DFT results

Pd3Sb (space group Pmmn) by r²SCAN → calculated E_g 0.00 eV
inverse spinel magnesium orthotitanate (space group Imma) by r²SCAN+rVV10 → mean atomic volume 10.6 Å³ per atom
monoclinic sodium nickel fluoride (Na2NiF4) (space group P2_1/c), element: Na by r²SCAN+U → energy above the convex hull with all sodium removed 96 meV atom⁻¹
monoclinic ordered LiIn0.5Ga0.5S2 (space group Pc) by r²SCAN+rVV10 → formation energy from the elements -1.16 eV per atom